[HSE06 ΔSCF on r2SCAN+rVV10 geometries] amorphous HfO2 surface at a coverage of 6.7 F atoms per nm², N atom (bonded to 2 C and Hf) of intact adsorbed HfCp(NMe2)3, coverage 0.84 per nm² (remark: its lab check passed, but had no case like this; one small patch, and a learned potential made the glass; the surface is metastable, as it has a lower form): core-level N 1s binding energy (from the vacuum level of the adsorbate-free surface, calibrated to one measured line) = 403.73 eV
[PBEsol ΔSCF on r2SCAN+rVV10 geometries] α-cristobalite SiO2(101) with 4.9 Q³ silanols/nm², N atom (in C2H6NSb; bonded to 2 C and Sb) of the adsorbed product of the step O-Sb(NMe2)2* + H → O-Sb(NMe2)* + HNMe2 (earlier: Sb(NMe2)3 binds at O-H and loses NMe2 as HNMe2), coverage 0.61 per nm² (remark: its lab check passed, but had no case like this; the product may have lower forms; less sure, as electrons probably drifted into a level that the hole pulls down): core-level N 1s binding energy (from the vacuum level of the adsorbate-free surface, calibrated to one measured line) = 403.89 eV
[HSE06 ΔSCF on r2SCAN+rVV10 geometries] clean α-Al2O3(1-102), N atom (bonded to 2 C, and to Al of the surface) of intact adsorbed pyridine, coverage 0.82 per nm²: core-level N 1s binding energy (from the vacuum level of the adsorbate-free surface, calibrated to one measured line) = 405.63 eV
[HSE06 ΔSCF on r2SCAN+rVV10 geometries] clean β-Si3N4(0001) surface, surface N atom (bonded to 2 Si, and to C of the adsorbate; 0.3 Å below the adsorbate-free surface's top heavy atom) beside reacted Pt(MeCp)Me3 (split into C9H15Pt (on N and Si) and H (on N)), coverage 0.67 per nm² (remark: its lab check passed, but had no case like this; the surface is metastable, as it has a lower form; other products may be lower): core-level N 1s binding energy (from the vacuum level of the adsorbate-free surface, calibrated to one measured line) = 403.28 eV, core-level N 1s binding-energy shift (relative to the substrate's own line) = 0.62 eV
[PBEsol ΔSCF on r2SCAN+rVV10 geometries] bare Cu(111), N atom (in NH; bonded to H, and to 3 Cu of the surface) of the adsorbed product of the step NH2* → NH* + H* (earlier: NH2 is adsorbed alone), coverage 1.14 per nm² (remark: the product may have lower forms): core-level N 1s binding energy (from the Fermi level, calibrated to one measured line) = 396.63 eV